Y2Se3 (yttrium(III) selenide) (C2/m, no. 12), +3% biaxial strain in (001), no Poisson relaxation by EV93 -> calculated minimum direct energy gap 2.045 eV
B2 RhAl (Pm-3m), -1% biaxial strain in the (110) plane by HSE03 -> atomic volume 12.9 Å^3/atom
PdAgZnIn (F-43m) by PET-OMAD-S (machine-learned potential) -> atomic volume 16.2 Å^3/atom
Ag5 Ba2 Bi1 S4 Se2 (C2/m, no. 12) by PBEsol -> aggregate compressional wave velocity VP 3.498 km s⁻¹, S-wave velocity of the polycrystalline material 1.634 km s⁻¹, Debye temperature derived from elastic moduli 191.6 K
Hf2 Mn1 Rh1 (P4/mmm, no. 123), uniaxially strained by +1.6% along [110], zero transverse strain by r²SCAN (remark: without LO-TO splitting) -> highest optical phonon frequency at Γ 243 cm^-1
Si (Ia-3), +3% uniaxial strain along [001] by r²SCAN -> D_calc 2.492 g/cm^3, mean distance to the closest neighbouring atom 2.322 Å, smallest first-neighbour distance of silicon 2.322 Å, longest center-to-vertex distance in the Si coordination polyhedron 2.431 Å, strain averaged over the two transverse directions -0.453 %; vs lab value: Si (Si-III (gamma), cubic, Ia-3): density = 2.559 g/cm³ (metastable, after pressure release)
B7 N1 Sb6 (R3, no. 146) by r²SCAN -> atomic volume 15.9 Å^3/atom
Bi1 S2 Ti1 (P-6m2, no. 187) by LDA -> formation energy from the elements -1.11 eV per atom